Simulation summary

MACE-MPA-0 (machine-learned potential) gives Sn3Si7 [R3m] (on the lattice of Ge3Si7) (remark: without LO-TO splitting) a highest zone-center phonon of 541 cm-1.

HSE06 gives Ga3RuMg2 [R-3m, no. 166] (remark: without LO-TO splitting) a highest zone-center phonon of 315 cm-1.

PET-OMAD-S (machine-learned potential) gives GaTi2N [R3m, no. 160] (remark: without LO-TO splitting) a highest zone-center phonon of 611 cm-1.

PBEsol predicts that Y2O2Te [I4/mmm, no. 139] (+1.6% equibiaxial strain in (110)) (remark: without LO-TO splitting) has a highest zone-center phonon of 522 cm-1.

LDA predicts that HgMg2Ge [Fm-3m, no. 225] (remark: without LO-TO splitting) has a highest zone-center phonon of 204 cm-1.

r2SCAN gives Zn2Ag2CaSrSi4 [C222, no. 21] (remark: without LO-TO splitting) a highest zone-center phonon of 429 cm-1.

HSE06+D3 gives Sn3S2Se4 [P-3m1, no. 164] (+3% equibiaxial strain in (0001)) (remark: without LO-TO splitting) a highest zone-center phonon of 314 cm-1.

PBEsol gives Rb4IrO4 [C2/m] (on the lattice of Cs4IrO4) (remark: without LO-TO splitting) a highest zone-center phonon of 670 cm-1.

HISS predicts that SrMgZn2 [R-3m] (on the lattice of SrMgCu2) (remark: without LO-TO splitting) has a highest zone-center phonon of 306 cm-1.

WC predicts that LaAuOS [Cmme] (remark: without LO-TO splitting) has a highest zone-center phonon of 454 cm-1.

HSE06 gives Ni2ZrSr [P4/mmm, no. 123] (remark: without LO-TO splitting) a highest zone-center phonon of 200 cm-1.

r2SCAN predicts that ZnMgGe2P4 [I-4, no. 82] (remark: without LO-TO splitting) has a highest zone-center phonon of 405 cm-1.

r2SCAN+rVV10 predicts that Sn2TiSe6 [C2/m, no. 12] (-1% equibiaxial strain in (001)) (remark: without LO-TO splitting) has a highest zone-center phonon of 274 cm-1.

PBEsol predicts that ordered ScSe0.5S0.5 [R3m, no. 160] (remark: without LO-TO splitting) has a highest zone-center phonon of 358 cm-1.

HSE06 gives Al3Rh2Ti [P4/mmm, no. 123] (remark: without LO-TO splitting) a highest zone-center phonon of 399 cm-1.

PBEsol gives SrIr2O6 [P-31m] (remark: without LO-TO splitting) a highest zone-center phonon of 633 cm-1.